Calculated properties

With ωB97X-D3(BJ), we obtain for gaseous [(LiF)2]⁺ (doublet, cation of: lithium fluoride dimer) a d(Li–Li) of 3.147 Å and a shortest d(Li–F) of 1.845 Å.
Calculations on the product complex of the vapor-phase ligand redistribution TiBr4 + Al(CH3)3 → Ti(CH3)Br3 + Al(CH3)2Br (in the singlet electronic state) with ωB97X-D3(BJ) yield a length of the Ti–Br bond that is cleaved in the reaction of 2.61 Å, a bond order (Mayer) of the Ti–Br bond broken on going from reactants to products of 0.63, a length of the Al–C bond that is cleaved in the reaction of 4.95 Å, a bond order (Mayer) of the Al–C bond broken on going from reactants to products of 0.00, a d(Ti–C) for the bond formed by the reaction of 2.04 Å and a Mayer bond order of the Ti–C bond formed in the reaction of 1.23.
Calculations on the TaH2F⁺ + F + 2e⁻ channel in electron ionization of gaseous TaH2F2 with ωB97M-V//ωB97X-D3(BJ) (remark: not checked against measurements) yield a reaction threshold energy from thermochemistry at 0 K of 14.56 eV.
Calculations on the reaction [Sn(OH)4(H2O)2] + NH2OH ⇌ [Sn(NH2OH)(OH)4(H2O)] + H2O in aqueous solution (ligand, in any protonation state: hydroxylamine) with ωB97M-V/SMD//B3LYP-D4 with 12 explicit outer waters (remark: not checked against measurements, and ωB97M-V/SMD's mean absolute error on binding constants is 1.8 log units) yield a base-10 logarithm of the equilibrium constant at 25 °C of 0.9 and a standard free energy of reaction (ΔG°_r, 25 °C) of -5.0 kJ mol⁻¹.
Calculations on an O atom (bonded to 3 In; 3.64 Å from the defect) at interstitial H (charge -1; as H on metal; nearest metals Zn at 1.6 Å, Zn at 1.7 Å, Ga at 3.1 Å, In at 3.3 Å and In at 3.3 Å) in amorphous InGaZnO_x (In/Ga/Zn molar ratio 3/1/2) with DFT (r2SCAN) (remark: not checked against measurements; a learned potential made the glass; usually not the lowest form at this charge; without the cell's charged background, about 0.2 eV higher per unit of positive charge; with the core hole its sign may differ) yield an initial-state contribution to the O 1s binding energy shift from the average over O atoms in the defect-free film of -0.60 eV and an O 1s BE shift (initial state only, same atom, defective minus pristine) of 0.06 eV.
With r2SCAN-D4//ωB97X-D3(BJ), we obtain for the reaction Mg(OH)(g) + e⁻ → Mg(g) + OH⁺(g) + 2e⁻ (remark: not checked against measurements) a reaction threshold energy from thermochemistry at 0 K of 16.24 eV.
With ωB97X-D3(BJ), we obtain for the transition state of the gas-phase abstraction Ru(CH2CHCHCH2)(PhEt) + Cl → Ru(cyclo[C(CH2CH2)CHCHCHCHCH])(CH2CHCHCH2) + HCl (doublet path; PhEt: ethylbenzene) a r(C–H) for the bond being broken of 1.41 Å, a Mayer bond index of the breaking C···H bond of 0.41, a bond-forming Cl···H distance of 1.46 Å and a Mayer bond order of the forming Cl-H bond of 0.62.
Calculations on interstitial H in alpha-Al2O3 [R-3c] (net spin 0 μB at charge +1 and 1 μB at charge 0) with hybrid DFT (HSE06) (remark: one charge is never the lowest (negative U); from an extrapolated curve; such values missed their lab check) yield a Franck–Condon shift d_FC in charge state 0, from the geometry of charge state +1 of 4.33 eV.
With r2SCAN + spin-orbit coupling + a Boltzmann size-effect model, we obtain for ZnCdPt2 [P4/mmm, tetragonal] (Fuchs–Sondheimer p = 0, no grain-boundary scattering, averaged over orientations) (remark: not checked against measurements; its bulk resistivity comes from a calculation that missed its lab check) an electrical resistivity as a 5 nm thin film at 295 K of 14.2 μΩ cm, an electrical resistivity as a 10 nm thin film at 295 K of 9.52 μΩ cm, an electrical resistivity as a 20 nm thin film at 295 K of 6.89 μΩ cm and an electrical resistivity as a 50 nm thin film at 295 K of 5.12 μΩ cm.
Calculations on the Hf + Pb system (two neutral atoms in free space) (lowest electronic state found, head-on collision, vs. center-of-mass energy) with scalar-relativistic CCSD(T) (remark: not checked against measurements) yield a distance of closest approach at 300 eV of 1.026 Å.
With optB88-vdW//rev-vdW-DF2, we obtain for the decomposition of adsorbed TiBr2 to adsorbed TiBr and adsorbed Br on silicon-terminated TiSi(210) (indexed with b < c < a) (remark: the same calculation in rev-vdW-DF2 missed its lab check; the saddle has no imaginary mode on a rigid slab; the top lies below the separated reactants or products) an intrinsic activation energy of the surface step, from the adsorbed reactant of 0.96 eV.
With r2SCAN+rVV10, we obtain for wurtzite GaN with Zn on 16.7% of the cation sites and Ti on 16.7% of the cation sites ((0001) film at 0% biaxial strain, one quasi-random Ga32Zn8Ti8N48 cell) an effective coordination number (ECN) of N of 3.9 and a d_mean(N), bond length of 1.952 Å.
With hybrid DFT (HSE06), we obtain for a vacancy–Sn defect pair (V_In–Sn_In) in indium gallium zinc oxide [P2/m, monoclinic] (Ga and Zn ordered in rows, charge -1, spin 1/2, on the In site with 6 O at a mean 2.19 Å and the In site with 6 O at a mean 2.19 Å, about C1 symmetry, nucleus: Sn with 6 O at 1.98 to 2.19 Å, part of the defect, 5.31 Å from the atom with the most spin) (remark: the isotropic part lacks core polarization) an isotropic ¹¹⁹Sn hyperfine coupling constant A_iso of 2.01 MHz and an anisotropic part (A∥ − a)/2 of the ¹¹⁹Sn hyperfine interaction of -0.23 MHz.
With PBE0-D3(BJ), we obtain for the gas-phase reaction Mg(EtCp)2 + NH3 → Mg(EtCp)(NH2) + EtCpH a magnitude of the imaginary vibrational frequency at the first-order saddle point of 270 cm^-1, a TS N-H bond distance (cleaving bond) of 1.733 Å, a TS Mg-C bond distance (cleaving bond) of 3.274 Å, a forming C-H bond length in the transition state of 1.186 Å and a forming Mg-N bond length in the transition state of 1.977 Å.
Calculations on one impact of a neutral 15 eV He atom on bare W(100) slab (incident along the normal, on a line that passes 1.29 Å from W at the top and 1.64 Å from W at the top, slab at 0 K) with r2SCAN molecular dynamics (remark: one trajectory, not a mean) yield a maximum penetration depth of He below the topmost surface atom (negative if above it) of 0.60 Å, a distance of closest approach between the projectile and any W atom of 1.19 Å and a max. recoil energy (target W atoms) of 1.17 eV.
With rev-vdW-DF2, we obtain for surface-bound C6H6 on the (110) facet of molybdenum (slab cell with a surface area of 1.12 nm²) (remark: not checked against measurements) a ΔE_ads per adsorbate (mean, 0.9 nm^-2, negative = exothermic) of -2.52 eV, a ΔE_ads per adsorbate (mean, 1.8 nm^-2, negative = exothermic) of -2.48 eV and a ΔE_ads per adsorbate (mean, 2.7 nm^-2, negative = exothermic) of -2.13 eV.